When the reaction [C4H10O2Si]H* + RuO4 → [C4H10O2Si]ORuO2(OH)* at a full inhibitor layer of butyltrihydroxysilane (bound by Si(nBu)(OH)3 + H* → SiC4H11O2* + H2O; 2.8 per nm²) on OH-terminated amorphous SiO2 (4.1 OH nm⁻²) (in-plane cell area 1.45 nm², pressure of the gas 10 Pa) is calculated with transition-state theory on optB88-vdW//r2SCAN+rVV10 (remark: not checked against measurements; one patch of a glass that a learned potential made; the slab has a lower form; with estimated vibrations), the Arrhenius activation energy of the surface reaction starting from the adsorbed state at 250 °C is 1.03 eV, the log k (base 10, k in s⁻¹) for the surface reaction from the adsorbed state at 250 °C is 2.4, the log10 of the backward rate constant (s⁻¹) at 250 °C is 0.9 and the log10(forward TOF / s⁻¹) at 250 °C, without the back reaction is -5.0.